First-principles data

When an As vacancy near the interface of Al2O3 on As-terminated In0.5Ga0.5As(001) (9.7 Å into the In0.5Ga0.5As from interface 1, the upper As-terminated (001) face of In0.5Ga0.5As against Al2O3, at a site bonded to 2 Ga + 2 In) is calculated with HSE06 (remark: one site in one model; one charge is only metastable; the defect moves or rebonds away from this site; not converged with the cell's size; this method missed its lab check), the (-1/-3) charge transition level above the VBM of In0.5Ga0.5As is 1.00 eV, the trap level (-1/-3) below EC of In0.5Ga0.5As is -0.48 eV, the (-1/-3) charge transition level above the VBM of amorphous Al2O3 is 5.06 eV, the separation between the amorphous Al2O3 conduction-band edge and the -1/-3 trap level, EC − Et is 0.38 eV, the (-2/-3) charge transition level above the VBM of In0.5Ga0.5As is 0.86 eV and the trap level (-2/-3) below EC of In0.5Ga0.5As is -0.34 eV.